| formula | space group | functional | calculated band gap [eV] |
|---|---|---|---|
| As4BeCdSi2 | I-4 | GW (G₀W₀@r²SCAN) | 1.95 |